First-principles data

EV93 gives V6GaN (R-3) a density of electronic states g(E) within roughly 0.4 eV on either side of the Fermi level of 0.939 states/eV per atom.

r2SCAN predicts that I_S (site 4 of 10) in Hf2NbS10Zr2 (P3m1) (sublattice concentration 1/30) has a density of electronic states g(E) within roughly 0.4 eV on either side of the Fermi level of 0.280 states/eV per atom.

WC gives the (10-10) Ni2W surface (P6/mmm) (slab thickness = 3.5 Å) a density of electronic states g(E) within roughly 0.2 eV on either side of the Fermi level of 1.274 states/eV per atom, a spin polarization near E_F of -26.29 % and a maximum local spin moment of 0.610 μ_B.

HSE06 predicts that Sn_Cu in chalcopyrite copper aluminium ditelluride (sublattice concentration 1/10) (remark: doubtful) has an energy of substitution of 3.03 eV.

LDA gives the (100) MoV10 surface (C2/m) (slab thickness = 5.3 Å) a density of electronic states g(E) within roughly 0.2 eV on either side of the Fermi level of 1.547 states/eV per atom.

HSE06+D3(BJ) gives a sheet of ZrTi3Se8 (R-3m) (1 layer) (remark: doubtful: it includes the strain energy of another functional's geometry) a heat of formation of -1.16 eV per atom.

PET-MAD-S 1.6 (machine-learned potential) gives the (100) NbTi2Zn surface (I4/mmm) (slab thickness = 7.9 Å) a γ_surf of 2.01 J/m^2.

HSE06 gives the (100) Mo4TaW4 surface (I4/mmm) (slab thickness = 4.7 Å) a density of electronic states g(E) within roughly 0.2 eV on either side of the Fermi level of 1.320 states/eV per atom.

r2SCAN+SOC predicts that the (100) surface of Ti2Ge (P4/nmm) (11.0 Å film) has a WF of 3.86 eV.

G0W0+BSE predicts that α-LiGaO2 (R-3m) has a RI at 589 nm (incl. excitons) of 1.941. As measured, LiGaO2 (Pna21) has a refractive index of 1.7351 (single crystal, at 580 nm, least principal value).

vdW-DF-cx gives BaAuNiF6 (C2) a net spin moment of 0.11 μB/atom.

vdW-DF2 predicts that Ag4CdS4Se4Si2Zn (P1) (remark: doubtful: it includes the strain energy of another functional's geometry) has a ΔE_mix vs. C2 Ag2ZnSiS2Se2 and C2 Ag2CdSiS2Se2 of 3.313 meV/atom.

HISS predicts that the (110) Ga2NP surface (Pmc2_1) (slab thickness = 15.2 Å) has a calculated minimum direct band gap of 2.307 eV.

HSE06 gives C_B in AlB2-type magnesium diboride (P6/mmm) (sublattice concentration 1/48) a density of electronic states g(E) within roughly 0.4 eV on either side of the Fermi level of 0.173 states/eV per atom.

LDA predicts that the (001) surface of KAu3Sn3 (Pmmn) (9.3 Å film) has a calculated bandgap of 0.00 eV.

PBEsol predicts that Ge substituting for C in Cr2GaC MAX phase (P63/mmc) (1 in 8) has a density of electronic states g(E) within roughly 0.4 eV on either side of the Fermi level of 0.837 states/eV per atom, a spin polarization near E_F of 3.70 %, a net spin magnetisation per cell of 1.746 μ_B and a maximum local spin moment of 0.760 μ_B.